formula; symmetry; case; theory; remark; result
(33-65) twin boundary of WC-structured TaN; -; -; RPBE; "not checked against measurements; a lower structure may exist"; GB energy 2.813 J/m^2
ZnO (zinc oxide); P63mc; cleavage along the (0001) plane, wurtzite, asymmetric cut between planes 1.98 Å apart, Zn outermost on one half, O on the other; r²SCAN+rVV10 on r²SCAN geometries; not checked against measurements; maximum traction under rigid separation (estimated at the r2SCAN peak-traction opening) 30.5 GPa
solid Fe(tmeda)(hfac)2; -; molecular crystal, SG C2/c, 2 f.u./primitive cell; rev-vdW-DF2; "this method missed its lab check on differences between like compounds; this functional's sublimation energies depend on the pseudopotentials"; ΔH_sub(298 K) 120.0 kJ/mol
bare Ir(111); -; "N atom (in C8H20N2Si; bonded to H, C and Si, and to Ir of the surface) of reacted SiH2(NHtBu)2 (split into C8H20N2Si (on Ir) and 2 × H (on Ir)), coverage 0.63 per nm²"; PBEsol ΔSCF on r²SCAN+rVV10 geometries; "not checked against measurements; other products may be lower"; core-level N 1s binding-energy shift (relative to N bonded to H, C and Si in gaseous SiH2(NHtBu)2, after adding the adsorbate-free surface's work function) 0.50 eV
Ru(PhEt)(chd) adsorbed on Ru(10-15) precovered with 5.9 NH per nm²; -; 1.69 nm² cell, PhEt: ethylbenzene, chd: 1,3-cyclohexadiene; optB88-vdW//rev-vdW-DF2; "the same calculation in rev-vdW-DF2 missed its lab check on clean surfaces; a bond is so stretched that an adsorbate may be little more than its pieces; the layer rearranges into a higher form than its reference, and a lower one may exist; an adsorbate's ring lies on the surface, and has nearly left its metal; it may split as it lands; an adsorbed state may be short-lived; the search may have missed a lower arrangement of the layer"; change in adsorbate binding energy from the clean surface (positive = weakened, negative = strengthened) 2.51 eV
HO2⁻-mediated oxidation of the Si-Si bond of SiF3-Si(GeH3)3 (cluster model for SiGe) in water; -; 3 additional explicit water molecules, 1 M etchant, stepwise oxidation, alternative to the lowest pathway found; LC-ωPBE-D3(BJ)/SMD//B3LYP-D4; "this method missed its lab check; rough, as a constrained structure stands in for a saddle"; Gibbs energy of activation at 25 °C taken as the largest increase from the reactants or any preceding minimum 65.0 kJ/mol
Zn(C2H5)2 adsorbed on Rh(111) precovered with 2.5 Me-amd per nm²; -; 1.57 nm² cell, Me-amd: N,N'-dimethylacetamidinate; RPBE//rev-vdW-DF2; "the same calculation in rev-vdW-DF2 missed its lab check on clean surfaces; it may split as it lands"; adsorption energy, with more negative values meaning stronger binding 1.47 eV
gaseous Ru(CO)(tBu-dad); -; name: carbonyl(1,4-di-tert-butyl-1,4-diazabutadiene)ruthenium; r²SCAN-D4//ωB97X-D3(BJ); a ground state's spin is unsure; triplet energy relative to the singlet (without ZPE) 0.31 eV
B at the symmetric Σ5 (310)[001] tilt GB in W (bcc); -; solute in interstitial positions, 1.26 per nm² of boundary area; PBEsol + Landauer transport; "the same calculation in r2SCAN missed its lab check on pure metals' clean boundaries; may not be converged"; "increase in resistance-area product over the clean boundary -0.010 fΩ m²; area-normalized resistance 1.02 fΩ m²; electron reflection coefficient R (mean) 49.3 %; Landauer conductance divided by cross-sectional area 0.4825 ×10¹⁵ S/m²"
amorphous gallium zinc oxide with an atomic Ga:Zn ratio of 1:5; -; "O atom (neighbours Zn at 1.90 Å (which has 4 O), Zn at 1.91 Å (3 O), Zn at 1.94 Å (4 O), Zn at 2.07 Å (4 O); 3.23 Å from the defect) at an O vacancy holding two H (charge 0; as two H on metals; the missing O was bonded to 1 Ga and 3 Zn; nearest metals Ga at 1.8 Å, Zn at 2.0 Å, Zn at 2.7 Å, Zn at 2.8 Å and Zn at 3.1 Å)"; LAK on r²SCAN geometries; "such values missed their lab check; a learned potential made the glass"; "C_Q (e²qQ/h) of ¹⁷O -1.22 MHz; quadrupolar asymmetry 0.56"
beta-Ga2O3; C2/m; C on O's site next to a vacancy of O, on the O site with 3 Ga neighbours at a mean 1.91 Å and the O site with 4 Ga neighbours at a mean 2.01 Å, net spin 1 μB at charge -1 and 0 μB at charge -2, in a metastable form at charge -2; DFT-HSE06; one charge is never the lowest (negative U); "mass-weighted atomic displacement between the relaxed -1 and -2 charge states 3.11 amu^½ Å; largest atom displacement on changing charge state, -1/-2 0.30 Å"
As2Se3 (amorphous); -; reaction As-Se + NH3 → As-NH2 + H-Se of one molecule with one As-Se bond, single reaction site picked for a low TS: breaking bond 2.46 Å, first shell of attacked As 3 Se, first shell of leaving Se 2 As, angle at leaving atom 91°; rev-vdW-DF2 on r²SCAN+rVV10 geometries; "barely checked against measurements; a learned potential made the glass; probably about 0.2 eV too low, to judge by coupled cluster on molecules"; "barrier height ΔE‡ relative to the infinitely separated molecule and glass 0.82 eV; reaction barrier measured from the molecule's most stable state beside the bond 1.10 eV"
2H-MoS2 (P63/mmc) with Ta on 3.12% of the Mo sites (5.8×10²⁰ cm⁻³); -; bulk layered crystal, periodic array of neutral dopants, at the undoped r2SCAN+rVV10 lattice, no spin-orbit coupling; LAK on r²SCAN+rVV10 geometries; not checked against measurements; hole–dopant coupling strength (RMS matrix element × cell volume, Δk = 0.57 Å⁻¹, 0.48 eV from the VBM) 90 eV Å³
cubic diamond (carbon); -; Be–O defect pair (Be(C)–O(C)), M_tot = 1 μ_B at q = -1, M_tot = 0 μ_B at q = -2; DFT-r2SCAN; this method missed its lab check; "(−/2−) charge transition level above the VBM 4.04 eV; (−/2−) charge transition level below the CBM 0.32 eV"
amorphous indium zinc oxide with an atomic In:Zn ratio of 1:3; -; "Zn atom (bonded to 4 O; 2.57 Å from the defect) at an O vacancy holding two H (charge +2; as one H on metal and a hydroxyl; the missing O was bonded to 4 Zn; nearest metals Zn at 1.9 Å, Zn at 1.9 Å, Zn at 2.1 Å, Zn at 3.2 Å and Zn at 3.4 Å)"; DFT-r2SCAN; "not checked against measurements; a learned potential made the glass; without the cell's charged background, about 0.2 eV higher per unit of positive charge; with the core hole its sign may differ"; "Zn 1s binding energy shift in the initial-state approximation, relative to the Zn mean in the pristine film 0.27 eV; initial-state chemical shift of the Zn 1s XPS binding energy from the same atom's defect-free value 0.76 eV"
diamond-cubic germanium; -; As–vacancy defect pair (As(Ge)–V(Ge)), at the measured lattice, charge -1, atom: Ge with 3 Ge at 2.45 to 2.46 Å and 1 As at 2.48 Å, 2.5 Å from the defect; r²SCAN ΔSCF; "such values missed their lab check; the ground state's spin is unsure; one k-point can split like atoms by about 0.3 eV"; "change in germanium 2p binding energy from its perfect-crystal value -0.12 eV; initial-state contribution to the Ge 2p core-level shift relative to the perfect crystal -0.11 eV; screening contribution to the Ge 2p binding-energy shift with respect to the pristine crystal -0.01 eV"
cubic zinc selenide; -; Cr incorporated on the Zn sublattice (Cr(Zn)), M_tot = 3 μ_B at q = +1, M_tot = 4 μ_B at q = 0; HISS; such values missed their lab check; "E(q = +1, R_eq of q = 0) − E(q = +1, R_eq of q = +1) 0.37 eV; Huang–Rhys factor in charge state +1, starting from the geometry of charge state 0 22; effective phonon frequency ħΩ for charge state +1 in the +1/0 configuration coordinate diagram 16 meV; E(q = 0, R_eq of q = +1) − E(q = 0, R_eq of q = 0) 0.40 eV; Huang–Rhys factor in charge state 0, starting from the geometry of charge state +1 23; effective phonon frequency ħΩ for charge state 0 in the +1/0 configuration coordinate diagram 16 meV"
amorphous phase of InGaZnO4 (270 K/ps quench); -; "hydroxyl's O at interstitial H (charge -1; with two electrons trapped on metals)"; HSE06 on r²SCAN geometries; "such values missed their lab check; a learned potential made the glass; some sites may ionize in a larger cell; some sites aren't minima in HSE06; most sites include a lasting rearrangement of the glass; most sites are probably less stable than at charge +1"; "mean magnitude of the ¹⁷O quadrupolar coupling constant C_Q over 34 sites 5.58 MHz; unsigned ¹⁷O QCC (C_Q), min. over 34 sites 3.51 MHz; maximum magnitude of the ¹⁷O quadrupolar coupling constant C_Q over 34 sites 7.36 MHz; site-to-site variation in the absolute ¹⁷O quadrupole coupling constant C_Q (1σ, 34 sites) 1.12 MHz"
rhombohedral lanthanum aluminate; -; Sr incorporated on the La sublattice (Sr(La)), energetically preferred configuration in each charge state; DD-r²SCAN; not checked against measurements; (+/0) charge transition level above the VBM 0.50 eV
diamond cubic silicon; -; Ga–Cr defect pair (Ga(Si)–Cr(i)), charge 0, spin 5/2, about C3v symmetry, nucleus: Si with 3 Si at 2.34 to 2.39 Å, 1 Ga at 2.47 Å and 1 Cr at 2.74 Å, 2.74 Å from the atom with the most spin, mean of 3 alike; DFT-HSE06; the isotropic part lacks core polarization; "weakest principal silicon-29 hyperfine coupling -2.01 MHz; intermediate-magnitude principal value of the ²⁹Si hyperfine tensor 2.31 MHz; largest-magnitude principal component of A(²⁹Si) 2.84 MHz"
ordered Hf0.5Zr0.5O2; Pc; W–O defect pair (W(Hf)–O(i)), polar orthorhombic phase, Hf and Zr in alternate (001) planes, charge -1, spin 1/2, about C1 symmetry, nucleus: O with 1 W at 2.10 Å, 2 Zr at 2.22 to 2.38 Å and 1 Hf at 2.31 Å, 2.1 Å from the atom with the most spin; DFT-HSE06; -; "isotropic ¹⁷O hyperfine constant A_iso 0.58 MHz; axial component of the ¹⁷O hyperfine tensor, (A∥ − A_iso)/2 -5.28 MHz; ∫(ρ↑ − ρ↓) dV over the atom's Voronoi cell 0.044 electrons; N_p↑ − N_p↓ in the atom's PAW sphere 0.012 electrons"
pristine Ta(110); -; "surface Ta atom (bonded to 10 Ta, and to Cl of the adsorbate; 0.1 Å above the adsorbate-free surface's top heavy atom; one of 4 alike) beside reacted BCl3 (split into BCl (on Ta) and 2 × Cl (on Ta)), adsorption density 0.81 nm⁻²"; r²SCAN+rVV10; other products may be lower; "shortest Ta–Ta bond 2.75 Å; longest Ta–Ta bond 3.47 Å; bond length between surface Ta and adsorbate Cl 2.55 Å"
α-alumina; R-3c; Cl–Ge defect pair (Cl(O)–Ge(Al)), energetically preferred configuration in each charge state; DFT-r2SCAN; not checked against measurements; "lowest principal value of the force dipole tensor at defect charge q = 0 (positive when it dilates the crystal) 25.9 eV; intermediate eigenvalue of the elastic dipole tensor in charge state 0 (positive for lattice expansion) 36.8 eV; maximum eigenvalue of the elastic dipole tensor P_ij for q = 0 (positive = expansive) 43.8 eV"
monoclinic hafnium oxide; -; Sr–vacancy defect pair (Sr(Hf)–V(O)), 3-fold Hf-coordinated O site, mean distance 2.08 Å, total magnetic moment 1 μB for q = -1 and 0 μB for q = -2; DFT-r2SCAN; "the host also self-traps holes; such energies were too low in their lab check"; classical (Franck-Condon) emission energy for radiative hole capture at charge -2 3.26 eV